Calculated properties

crystal & case & method & remark & PDOS of cation plane 1 at the Fermi level [per eV per cation] & PDOS of cation plane 2 at the Fermi level [per eV per cation] & PDOS of cation plane 3 at the Fermi level [per eV per cation] & PDOS of cation plane 4 at the Fermi level [per eV per cation] & PDOS of cation plane 5 at the Fermi level [per eV per cation] & PDOS of cation plane 6 at the Fermi level [per eV per cation] \\
\hline
capacitor at V = 0 (film: wurtzite Al$_{0.67}$Sc$_{0.33}$N (0001), both electrodes: TiN (111) with Ti termination) & 8 cation planes thick, ordered alloy with zigzag chains of the rarer cation, rock-salt TiN strained to fit the film, abrupt single-domain model, polarized from bottom to top, with one N moved from the film's outermost layer into the electrode at the bottom interface, one per 55 Å², neutral cell, planes counted from the interface that the polarization points away from & r2SCAN+rVV10 & not checked against measurements; the electrode is strained by up to 5.6% & 0.085 & 0.011 & 0.0016 & 0.00025 & 0.00023 & 0.00093 \\
MFM capacitor at V = 0 (film: Pca21 Hf$_{0.5}$Zr$_{0.5}$O$_2$ (001), both electrodes: TiN (111) with Ti termination) & 8 cation planes thick, ordered alloy, rock-salt TiN strained to fit the film, abrupt single-domain model, polarization counted from cubic fluorite, polarized from bottom to top, with one added O atom between cation planes 3 and 4 from the bottom, one per 79 Å², neutral cell, planes counted from the interface that the polarization points away from & r2SCAN+rVV10 & not checked against measurements; the film became distorted at an interface & 0.19 & 0.0078 & 0.00078 & 8.5e-05 & 0.00026 & 0.0054 \\